Simulation summary

We ran r2SCAN on CaRuGe2 (No. 11) and found that its unscreened Drude plasma energy is 3.70 eV, its minimum unscreened ħω_p over polarizations is 2.92 eV, its lowest plasmon frequency is 16.21 eV, its absorptance averaged over the solar spectrum in the opaque limit is 50 %, its visible light transmittance of a 10 nm film is 31 % and its hyperbolic window width is 0.00 eV.
We ran r2SCAN on Sr2PN3 (Cmcm) and found that its Bader partial charge averaged over Sr sites is 1.50 e, its Bader partial charge averaged over P sites is 3.49 e and its Bader partial charge averaged over N sites is -2.16 e.
When Li2SrSe2 (P-3m1) is calculated with r2SCAN, the conduction-band effective mass is 0.63 m0.
When TiMnCoGa (No. 47) is calculated with r2SCAN, the interband part of Im ε(ω) at a photon energy of 0.5 eV is 37, the interband part of Im ε(ω) at a photon energy of 0.75 eV is 33, the interband part of Im ε(ω) at a photon energy of 1 eV is 38, the interband part of Im ε(ω) at a photon energy of 1.25 eV is 43, the interband part of Im ε(ω) at a photon energy of 1.5 eV is 33 and the interband part of Im ε(ω) at a photon energy of 2 eV is 24.
When BiTa7O19 (P-6c2) is calculated with r2SCAN, the C11 is 256 GPa, the C12 is 248 GPa, the C13 is 100 GPa, the C33 is 392 GPa and the C44 is 76.4 GPa.
When LiTl2AsF6 (No. 225) is calculated with r2SCAN, the volume is 14.7 Å^3/atom.
When Sc4RuCu2 (R-3m) is calculated with r2SCAN, the Sc 3d partial density of states at the Fermi level per eV per Sc atom is 0.78, the Ru 4d partial density of states at the Fermi level per eV per Ru atom is 0.32 and the Cu 3d partial density of states at the Fermi level per eV per Cu atom is 0.11.
We ran r2SCAN+rVV10 on AgBiO2 (P21/m) and found that its hole effective mass along [010] is 0.94 m0, its effective mass of holes at 3° to the bc-plane normal is 1.2 m0 and its hole effective mass at 3° from the c axis is 4.2 m0.